First-principles data

r²SCAN molecular dynamics gives the recoil ejection of F from the surface of (111)-oriented Si slab terminated with one Cl per top atom and then given 0.9 F-for-Cl substitutions per nm² (F recoil perpendicular to and away from the surface, site 0.46 Å below the outermost atom, 1 F–Si surface bond, cell area 1.15 nm², 0 K) (remark: not checked against measurements) an estimated residual outward kinetic energy of F after escape, for a recoil energy of 6.7 eV of 0.13 eV and an estimated residual outward kinetic energy of F after escape, for a recoil energy of 8.328 eV of 2.07 eV.